DFT results

r2SCAN meta-GGA run on HgPb₃Se₄ (P4̄3m, cubic) (remark: doubtful: the cell and its end members may not have kept one structure) finished: energy of mixing from HgSe and PbSe in the F-43m structure = 31.91 meV/atom